{"formula": "C1 Ge2 Sn1", "sg": "R3m", "case": "+2% (0001) biaxial strain, out-of-plane dimension fixed", "xc": "LDA", "density of states within about 0.2 eV of the Fermi level [states/eV per atom]": 0.069}